Crystal	Space group	System	Method	Remark	Result
sapphire (Al2O3)	-	Ni substituting for Al, charge 0, spin 1/2, about C1 symmetry, nucleus: Ni with 6 O at 1.87 to 2.01 Å, part of the defect and with the most spin	DD-PBE0 on HSE06 geometries	transition-metal guests' couplings missed their lab check; the orbital term is left out, and may be large	axial nickel-61 hyperfine coupling constant b (convention A∥ = a + 2b) 76.6 MHz
AlSb	#216	PKA on the Sb sublattice, PKA bonded to 4 Al, 144-atom supercell, T = 0 K, recoil about 3° off [111] and 68° from the direction to a bonded neighbor, impact parameter 2.3 Å with the Al atom 4.6 Å ahead	r2SCAN molecular dynamics	not checked against measurements; from the kinematics of one head-on collision with a free atom	minimum hydrogen ion kinetic energy to reach the recoil threshold for any stable defect 384 eV; minimum helium ion kinetic energy to reach the recoil threshold for any stable defect 101 eV; minimum boron ion kinetic energy to reach the recoil threshold for any stable defect 41.7 eV; minimum fluorine ion kinetic energy to reach the recoil threshold for any stable defect 26.8 eV; minimum argon ion kinetic energy to reach the recoil threshold for any stable defect 16.8 eV; minimum arsenic ion kinetic energy to reach the recoil threshold for any stable defect 13.3 eV
distorted, bare (100) slab of cubic TaN	-	Cl atom (bonded to Si, and to Ta of the surface; one of 3 alike) of intact adsorbed SiCl4, 0.65 nm⁻² coverage	PBEsol ΔSCF on r2SCAN+rVV10 geometries	its lab check passed, but had no case like this; the thin slab distorts; the surface is metastable, as it has a lower form; partly dissociated, with a bond stretched by over 18%; the slab is probably too thin, so it may be 0.4 eV off; at best metastable, as a reacted form is lower	Cl 2p3/2 binding energy (referenced to the Fermi level, calibrated to one measured line) 199.27 eV
a-SiO2 with 4.1 surface OH sites per nm²	-	band of the antisymmetric Si-O stretch of O bonded to two Si (one mode per cell) at the reacting site after the step O-H* + SiH3(NiPr2) → O-SiH3* + HNiPr2, 1.5 nm² surface cell	DFT-PBEsol	not checked against measurements; one small patch, and a learned potential made the glass; the product may have lower forms	I_IR per cell (E ⊥ surface) 140 km/mol
reaction Mo(CH2CHCH2)Cp(CO)2* → Mo(CH2CHCH2)Cp(CO)* + CO* on Mo(321) precovered with 6.6 CO per nm²	-	supercell area of 1.67 nm²	harmonic transition-state theory on optB88-vdW//rev-vdW-DF2	the same calculation in rev-vdW-DF2 missed its lab check on clean surfaces' barriers; an adsorbate's ring lies on the surface, and has nearly left its metal; the saddle has no imaginary mode on a rigid slab; the saddle is mainly another motion than the bond's breaking; may be too fast, as any rise to the separated fragments isn't counted	log10(k_1/s⁻¹), forward step, T = 200 °C 10.7; log10(k_1/s⁻¹), forward step, T = 300 °C 11.1; log10(k_1/s⁻¹), forward step, T = 400 °C 11.4
a single Mo adatom on Pt(111) under 1.5% of biaxial tension	-	-	DFT-PBEsol	-	energy change on swapping places with a surface atom -1.341 eV
rutile GeO2	P42/mnm	Ir on Ge's site, charge 0, spin 1/2, about D2h symmetry, nucleus: Ge with 6 O at 1.86 to 1.92 Å, 2.92 Å from the atom with the most spin, mean of 2 alike	r2SCAN on HSE06 geometries	the isotropic part lacks core polarization	⁷³Ge Fermi contact hyperfine interaction 3.19 MHz; anisotropic ⁷³Ge hyperfine coupling constant b (A∥ = a + 2b) -0.06 MHz
amorphous In-Ga mixed oxide with a molar In-to-Ga ratio of 1:2	-	O atom (bonded to 1 In and 2 Ga; 3.99 Å from the defect) at an O vacancy with one H 4.3 Å away (charge +1; as H on metal; the missing O was bonded to 1 In and 2 Ga; the metals nearest to the vacant site are Ga at 1.9 Å, In at 2.0 Å, Ga at 2.3 Å, In at 2.9 Å and Ga at 3.5 Å)	LAK on r2SCAN geometries	such values missed their lab check; a learned potential made the glass	C_Q (e²qQ/h) of ¹⁷O 3.62 MHz